Simulation summary

Within r²SCAN, an O atom (bonded to 1 In and 2 Ga; 3.12 Å from the defect) at an O vacancy holding one H (charge +1; as H on metal; the missing O was bonded to 2 In and 2 Zn; nearest metals In at 2.0 Å, Zn at 2.2 Å, In at 2.2 Å, Zn at 2.3 Å and Ga at 3.4 Å) in amorphous InGaZnO4 with a low mass density of 5.24 g cm⁻³ (remark: not checked against measurements; a learned potential made the glass; without the cell's charged background, about 0.2 eV higher per unit of positive charge; with the core hole its sign may differ) is found to have an O 1s binding energy shift in the initial-state approximation, relative to the O mean in the pristine film of -0.01 eV and a change in the atom's initial-state O 1s binding energy on introducing the defect of -0.03 eV.
Within rev-vdW-DF2, substitutional S on one Si site 0.5 Å below the Si-terminated (112) surface of tetragonal MoSi2 (remark: this method missed its lab check on pure metals; metastable, as a structure with a displaced host atom lies lower) is found to have a formation energy of substitutional S on the Si site relative to H2S(g) − H2(g) and Si(s) of -0.58 eV and a solute segregation energy (zero at the corresponding site 4.4 Å deep, negative where this site is more stable) of -1.29 eV.
the gas-phase reaction NbI5 → NbI4 + I was studied in PBE0-D3(BJ) (remark: not checked against measurements), where its bond dissociation enthalpy at 298 K equals 133.0 kJ/mol and its ΔrS(298 K, 1 bar) equals 141 J/(mol K).
the gas-phase dissociation BH2(NHMe) → BH2 + NHMe was studied in ωB97M-V//ωB97X-D3(BJ) (remark: not checked against measurements), where its bond dissociation energy D_0 equals 5.91 eV.
Within HSE06 ΔSCF on r2SCAN+rVV10 geometries, a C atom (in C5HF6O2, which has no bond to the surface; bonded to O and 2 C; one of 2 alike) of reacted hexafluoroacetylacetone (enol) (split into C5HF6O2 (with no bond to the surface) and H (on N)) on amorphous Si2N2O with 1.7 NH2, 3.4 OH and 3.4 NH per nm² (surface concentration Γ = 0.85 nm⁻²) (remark: its lab check passed, but had no case like this; one small patch, and a learned potential made the glass; the surface is metastable, as it has a lower form; other products may be lower) is found to have an EB(C 1s) (adsorbate-free surface E_vac = 0, calibrated to one experimental line) of 291.92 eV.
Within r²SCAN, a F_O-Zr_Si pair in α-quartz silicon(IV) oxide (charge -1, atom: F with 1 Zr at 1.99 Å and 1 O at 2.54 Å, part of the defect) is found to have a net Bader charge on F in the ground state of -0.77 e.
Within ωB97M-V//ωB97X-D3(BJ), the gas-phase protolysis ZrCl4 + N2H4 → Zr(NH2NH)Cl3 + HCl is found to have a κ_Eck at 100 °C for the highest-lying TS of 1, a κ_Eck at 200 °C for the highest-lying TS of 1, a κ_Eck at 300 °C for the highest-lying TS of 1 and a κ_Eck at 400 °C for the highest-lying TS of 1.
The reaction Si-N + HCl → Si-Cl + H-N of one molecule with one Si-N bond in amorphous Si36N22C28H54 (SiCN:H, [H] = 39 at.%) (at one 1.79 Å bond picked for a low product and as typical, with the attacked Si bonded to 4 N, and the leaving N to 3 Si at angles of 112° and 127° to the bond, at the transition state) was studied in r2SCAN+rVV10 (remark: the glass is a bond-switching model; the highest of 3 saddles; a higher saddle may lie on the way), where its imaginary wavenumber ν̃‡ with the spectator glass atoms fixed equals 990 cm⁻¹, its Si···N separation of the attacked centre and the leaving atom equals 1.78 Å, its distance from the molecule-derived Cl to the attacked Si site equals 3.19 Å, its distance d(Cl–H) between the molecule's Cl and the H being transferred equals 1.65 Å and its distance between the leaving-group nitrogen and the transferring hydrogen equals 3.42 Å.
Within LC-ωPBE-D3(BJ)/SMD//B3LYP-D4, the aqueous cleavage of the Si-Si bond of SiH(OSiH3)(SiH3)-SiH3 (a cluster model of silicon's native oxide) by water (associative route in pure H₂O, 3 explicit waters in addition to the reactants) (remark: this method missed its lab check) is found to have a Gibbs free energy barrier at 25 °C (largest rise from the reactants or any preceding minimum) of 120.0 kJ/mol and a log10(k_Eyring/s⁻¹) per bond at 25 °C in pure water of -8.2.
An O atom (bonded to 2 Ga and 2 Zn; 3.46 Å from the defect) at an O vacancy (charge +2; the missing O was bonded to 1 Ga and 2 Zn; nearest metals Zn at 2.0 Å, Ga at 2.0 Å, Zn at 2.5 Å, Zn at 3.2 Å and Ga at 3.2 Å) in Ga-Zn-O in the amorphous phase (Ga:Zn at. ratio 1:5) was studied in r²SCAN (remark: not checked against measurements; a learned potential made the glass; without the cell's charged background, about 0.2 eV higher per unit of positive charge; with the core hole its sign may differ), where its O 1s binding energy shift in the initial-state approximation, relative to the O mean in the pristine film equals 0.60 eV and its change in the atom's initial-state O 1s binding energy on introducing the defect equals 0.15 eV.
the gas-phase dissociative ionization e⁻ + Mg(NEtMe)(OH) → Mg(OH) + NEtMe⁺ (rearranged) + 2 e⁻ was studied in CCSD(T)//ωB97X-D3(BJ) (remark: not checked against measurements), where its thermochemical onset at 0 K equals 8.23 eV.
Within r2SCAN+rVV10, the reaction N-H* + benzaldehyde → N-(benzaldehyde·H)* on amorphous Si3N4 with 4.3 NH2 and 4.3 NH per 100 Å² of surface (1.16 nm² of surface per supercell) (remark: this method missed its lab check on barriers; its edge-sharing tetrahedra may be unusually reactive; one patch of a glass that a learned potential made; the slab has a lower form) is found to have an energy barrier with respect to the adsorbed state of 1.04 eV and a ΔE‡ relative to the separated reactants of 0.20 eV.